Calculations on Sr3Mg2Ga9 (Immm) with r2SCAN yield a mean Bader basin volume (Sr) of 19.1 Å³, a mean Bader basin volume (Mg) of 7.8 Å³ and a mean Bader basin volume (Ga) of 25.5 Å³.
Calculations on Ra2MnB6O12 (R-3) with r²SCAN+U yield a magnetisation of 0.23 T.
Experimentally, CdSe (P63mc) has a refractive index of 2.42 (beyond 8 um) and an electronic permittivity of 6.1. Calculations on CdSe (Pm-3n) with r²SCAN+rVV10 shifted to the HSE06 gap yield a refractive index at long wavelengths of 2.27, an electronic permittivity of 5.14, a refractive index at 589 nm of 2.48, an onset of direct absorption at 1 per μm of 1.69 eV, a calculated onset above band gap of 0.02 eV and an onset of direct absorption at 10 per μm of 2.94 eV.
With r2SCAN, we obtain for Zr2CrPt9 (P4/mmm) a bulk modulus of 235 GPa.
With r2SCAN, we obtain for La8MgGa2 (Immm) an interband ε2 (0.5 eV) of 96, an interband ε2 (0.75 eV) of 64, an interband ε2 (1 eV) of 51, an interband ε2 (1.25 eV) of 40, an interband ε2 (1.5 eV) of 35 and an interband ε2 (2 eV) of 24.
Calculations on Ti4GaSn (P-6m2) with r2SCAN yield a volume of 17.2 Å³/atom.
With r2SCAN, we obtain for Ti6In2H (Fm-3m) a net moment of 0.00 μB/atom.
With r²SCAN+rVV10, we obtain for C16H14N2S3 (P-1) a mean Bader basin volume (C) of 10.4 Å³, a mean Bader basin volume (H) of 6.2 Å³, a mean Bader basin volume (N) of 16.0 Å³ and a mean Bader basin volume (S) of 26.1 Å³.
Calculations on Mg2ScUO6 (R3) with r²SCAN+U yield a site moments (U) of 0.91 μB.
Calculations on Sr(SCN)2 (C2/c) with r2SCAN yield an elastic constant (C44) of 18.4 GPa, an elastic constant (C55) of 12.8 GPa, an elastic constant (C66) of 24.2 GPa, an elastic constant (C15) of -7.9 GPa, an elastic constant (C25) of -6.6 GPa and an elastic constant (C35) of -6.4 GPa.
With r²SCAN+U, we obtain for Cs4BaNp3O12 (Im-3m) a nearest neighbours (Np–O) of 1.88 Å, a nearest neighbours (Ba–O) of 2.59 Å and a nearest neighbours (Cs–O) of 3.17 Å.
Calculations on Pd2AuIn2 (Cmc21) with r2SCAN yield a mean Bader basin volume (Pd) of 18.2 Å³, a mean Bader basin volume (Au) of 20.7 Å³ and a mean Bader basin volume (In) of 16.6 Å³.